Computed values

- α-cristobalite SiO2(101) with 4.9 single silanols per nm², reaction O-BCl(OH)* + H2O → O-B(OH)2* + HCl (co-reactant's ligand exchange; following O-H* + BCl3 → O-BCl2* + HCl and then O-BCl2* + H2O → O-BCl(OH)* + HCl; the grafted B is bonded to one O of the surface), 1.63 nm² cell: HSE06-D3(BJ)//r2SCAN+rVV10 lowest unoccupied eigenvalue of the final-state slab (E_vac = 0, any gas-phase product removed) -1.27 eV